First-principles data

Task: estimate the HSE result for Al3Ru2Ni (space group P-3m1).
Answer: density of states within about 0.2 eV of the Fermi level 0.184 states/eV per atom

Task: estimate the r2SCAN+rVV10 result for TiSTe (space group P-6m2).
Answer: density of states within about 0.2 eV of the Fermi level 0.635 states/eV per atom, spin polarisation near the Fermi level 23.89 % and largest spin moment on one atom 0.105 μB

Task: estimate the AM05 result for RhPtB2 (space group I-4m2) (at 4.5 GPa).
Answer: density of states within about 0.2 eV of the Fermi level 0.474 states/eV per atom and mean Fermi velocity 4.834 10⁵ m/s

Q: What does LAK give for SnTi2C (space group R3m)?
A: The density of states within about 0.2 eV of the Fermi level is 0.366 states/eV per atom and the mean Fermi velocity is 5.482 10⁵ m/s.

Q: What does r²SCAN give for Cu3AgIr (space group Cm) (+3.6% (001) biaxial strain, out-of-plane dimension fixed)?
A: The density of states within about 0.2 eV of the Fermi level is 0.576 states/eV per atom, the energy relative to the unstrained cell is 42.53 meV/atom and the mean in-plane stress, positive in tension is 12.67 GPa.

Task: estimate the TM result for Zr4CN2O (space group P2/m).
Answer: density of states within about 0.2 eV of the Fermi level 0.299 states/eV per atom

Q: What does GGA-PBEsol give for Ni3Au (space group Pm-3m)?
A: The density of states within about 0.2 eV of the Fermi level is 1.678 states/eV per atom, the mean Fermi velocity is 2.211 10⁵ m/s, the spin polarisation near the Fermi level is -77.38 % and the largest spin moment on one atom is 0.542 μB.

Task: estimate the DFT-LDA result for Al3PdSr3Ge2 (space group P-62m) (remark: doubtful).
Answer: density of states within about 0.2 eV of the Fermi level 0.407 states/eV per atom

Q: What does GGA-PBEsol give for AlBAsSb (space group Pmm2) (+1% biaxial strain in the (001) plane)?
A: The density of states within about 0.2 eV of the Fermi level is 0.069 states/eV per atom, the energy relative to the unstrained cell is 1.704 meV/atom and the mean in-plane stress, positive in tension is 1.347 GPa.

Task: estimate the r²SCAN result for GaTiZr4 (space group P4/mmm).
Answer: density of states within about 0.2 eV of the Fermi level 1.055 states/eV per atom, Drude plasma energy (mean over directions) 3.922 eV, Drude plasma energy (in the basal plane) 4.353 eV, Drude plasma energy (along c) 2.873 eV, resistivity times mean free path, ρλ (mean over directions) 11.85 10⁻¹⁶ Ω m² and resistivity times mean free path, ρλ (in the basal plane) 9.306 10⁻¹⁶ Ω m²

Task: estimate the r²SCAN result for Ir5Ta (space group C2/m).
Answer: density of states within about 0.2 eV of the Fermi level 0.811 states/eV per atom

Task: estimate the AM05 result for A15 GaV3 ((001) biaxial strain, ε = +3%).
Answer: density of states within about 0.2 eV of the Fermi level 1.559 states/eV per atom, energy relative to the unstrained cell 13.59 meV/atom and mean in-plane stress, positive in tension 6.781 GPa

Q: What does r2SCAN+SOC give for Ga2Pd2ScY (space group P-3m1)?
A: The density of states within about 0.2 eV of the Fermi level is 0.531 states/eV per atom.

Task: estimate the rSCAN result for MgHfSb (space group P4/nmm).
Answer: density of states within about 0.2 eV of the Fermi level 0.295 states/eV per atom

Task: estimate the rev-vdW-DF2 result for AgAuRhY (space group Pmmm).
Answer: density of states within about 0.2 eV of the Fermi level 0.122 states/eV per atom

Q: What does HSE12s give for ZnAgPd (space group I4mm) (remark: doubtful: it relaxed to a cell whose proportions differ from the given one's by over 8%)?
A: The density of states within about 0.2 eV of the Fermi level is 0.289 states/eV per atom, the mean Fermi velocity is 9.817 10⁵ m/s, the shear modulus (Hill average) is 29.46 GPa, the Young's modulus (Hill average) is 80.77 GPa, the elastic constant C11 is 117.1 GPa and the elastic constant C12 is 96.10 GPa.